HSE06 on r2SCAN+rVV10 geometries predicts that a polar o-phase (Pca21) ZrO2 (010) film with 6 layers of metal ions and vacuum on both sides (polar axis [001], F-substituted surfaces, 1 O per 27 Å² on each face exchanged for 2 F apiece) (remark: this method missed its lab check; the k-mesh can miss a band edge) has an ionisation energy (from the bulk band edge, mean of both faces) of 9.70 eV.
scalar-relativistic r2SCAN gives an isolated neutral C–O atom pair (energetically lowest electronic state obtained) a highest occupied orbital energy (0.25 Å apart) of -3.55 eV, a highest occupied orbital energy (0.3 Å apart) of -3.47 eV, a highest occupied orbital energy (0.35 Å apart) of -3.36 eV, a highest occupied orbital energy (0.4 Å apart) of -2.41 eV, a highest occupied orbital energy (0.45 Å apart) of -3.79 eV and a highest occupied orbital energy (0.5 Å apart) of -7.09 eV.
ωB97M-V//ωB97X-D3(BJ) predicts that gaseous Nb(NtBu)Br (name: bromo(tert-butylimido)niobium) has a ground-state spin multiplicity of 3.
r2SCAN on r2SCAN+rVV10 geometries predicts that the reaction Ca-O + H2O → Ca-OH + H-O of one molecule with one Ca-O bond in amorphous CaMgSi2O6 (at one 2.56 Å bond picked as typical, with the attacked Ca bonded to 7 O, and the leaving O to 1 Si, 1 Mg and 2 Ca at angles of 92°, 93° and 96° to the bond) (remark: the same calculation in r2SCAN+rVV10 missed its lab check on reaction energies; a learned potential made the glass; other bonds change too; the search is unsure in glasses with a metal; the molecule falls apart with no barrier) has a reaction energy (from the free gas and the empty glass, negative if favourable) of 0.41 eV.
rev-vdW-DF2//r2SCAN+rVV10 gives the reaction CH3* + H* → CH4(g) (recombinative desorption) at two neighbouring rebonded atoms at a step's foot (Si-CH3 and Ge-H) on otherwise clean Si(001)-2×1 with rebonded SB steps (4.73 nm² cell) (remark: r2SCAN+rVV10 missed its lab check on barriers; its electronic state is in doubt; other bonds change too; the steps were kept buckled, though a level form with spins is lower in some methods) a reverse barrier (from the adsorbed products) of 1.42 eV.
transition-state theory on HSE06-D3(BJ)//r2SCAN+rVV10 (no better than guessing on published processes) predicts that the initial uptake of SiHCl3 with no inhibitor on bare Ge(100), with buckled dimers (p(2×2)) versus amorphous SiO2 with 4.1 OH per nm² (precursor at 10 Pa) (remark: r2SCAN+rVV10 missed its lab check on sticking probabilities; first steps on ideal surfaces, not a film's selectivity; one patch of a glass that a learned potential made; the slab has a lower form; this approach missed its lab check on selectivity) has a log10 of the uptake rate on bare Ge over that on SiO2 (400 °C) of 3.8.
r2SCAN+rVV10 predicts that a polar o-phase (Pca21) HfO2 (100) film with 6 layers of metal ions and vacuum on both sides (polar axis along c, 1×2 supercell, clean surfaces, 2 La substituting for Hf in the second cation layer, 1 O vacancy, both per 51 Å² supercell) (remark: not checked against measurements; includes a move of the O vacancy to the surface) has a mean effective coordination number of La of 7.1, a mean bond length of La of 2.430 Å, a mean Bader charge of La of 2.15 e, a shortest distance from La to La of 4.81 Å, a shortest distance from La to O vacancy of 3.76 Å and a mean change in the bond vectors far from the dopants of 0.07 Å.
PW6B95-D3(BJ)//ωB97X-D3(BJ) predicts that the gas-phase reaction WCl5 + HOSiH2OSiH2OH → W(OSiH2OSiH2OH)Cl4 + HCl (second reactant: a molecular model of a pair of neighbouring silanols; surface modeled: silica) (remark: not checked against measurements; the new group bends back onto the metal, which a surface may not allow; strong spin-orbit coupling is left out) has a reaction enthalpy at 298 K of -84.2 kJ/mol.